Calculated properties

Calculations on tetragonal ThTc2Si2 (I4/mmm, No. 139) (-1.6% (001) biaxial strain) with r²SCAN yield an a-axis lattice constant of 4.217 angstrom, a unit-cell parameter c of 9.935 angstrom, a theoretical density of 9.098 g cm⁻³, a mean NN distance of 2.587 angstrom and a strain component in the direction normal to (001) of 2.545 %.

With PBE, we obtain for orthorhombic TiWO5 (Pmc2_1, No. 26) (-1% (001) biaxial strain) a maximum first-shell W–neighbour separation r_max of 1.945 angstrom and a strain component in the direction normal to (001) of 0.272 %.

With PBEsol, we obtain for an isolated sheet of WPt2S6 a mean NN distance of 2.384 angstrom, a distance between the outermost atomic planes of 2.956 angstrom, an a-axis lattice constant of 5.786 angstrom and an average distance from the Pt site to its 6 nearest neighbors of 2.466 angstrom.

Calculations on orthorhombic Pb2Zr2N3F3 (Pmmm, No. 47) with PET-MAD-S 1.6 (machine-learned potential) yield a bulk modulus K of 125 GPa.

With PET-OMat-S (machine-learned potential), we obtain for monoclinic Pd2HgAg (C2/m, No. 12) a formation enthalpy of -0.1 eV atom⁻¹.

Calculations on NaNbO3 (R3m) (+1.5% biaxial strain in the (0001) plane) with PBE yield a calculated energy gap of 2.5 eV. Experimentally, unstrained NaNbO3 (Pbcm) has a band gap of 3.4 eV (photoconductivity).

With PBEsol, we obtain for monoclinic Y2ScInN4 (C2/m, No. 12) (uniaxial strain ∥ [001]: +1.2%) an a-axis lattice constant of 10.89 angstrom, a lattice constant b of 3.336 angstrom, a unit-cell parameter c of 5.878 angstrom, a theoretical density of 6.212 g cm⁻³, a mean NN distance of 2.325 angstrom and a shortest center-to-vertex distance in the In coordination polyhedron of 2.350 angstrom.

Calculations on cubic LiBaCl3 (Pm-3m, No. 221) with PBE0@PBE yield a calculated energy gap of 6.3 eV.

Calculations on rhombohedral PbHgTe2 (R-3m, No. 166) with rSCAN yield an electronic density of states near the Fermi level (within about 0.2 eV) of 0.310 states/eV per atom and a mean carrier speed at the Fermi energy of 5.978 10⁵ m/s.

With HSE06@PBE, we obtain for hexagonal K3ClBr2 (P-6m2, No. 187) (ordered, space group P-6m2, 19% unlike pairs) a calculated energy gap of 5.5 eV.

Calculations on GaAl3P2Sb2 (P-4m2) with PBE yield a formation enthalpy of -0.3 eV atom⁻¹.

With PBE, we obtain for trigonal Y2CdSe4 (P3m1, No. 156) (P = 1 GPa) a directional harmonic mean hole mass ⟨1/mh*⟩⁻¹ of 1.675 m₀.